crystal  case  functional  remark  chain tilt angle from the surface normal [°]
adsorbate-free Pt(111) surface  ordered monolayer of the sulfonic acid C18H38O3S (R-SO3H → RSO3* + ½ H2, R = octadecyl), 5 molecules per nm², 1 per cell  rev-vdW-DF2  this kind of calculation missed its lab check; such tilts were far too large; includes a rearrangement of the surface  34